Calculated properties

Crystal, Symmetry, Case, Method, m_e* [m0]
TiGeTe4, Cmc21, "sheet, 1 layer", r²SCAN+D3(BJ), 0.65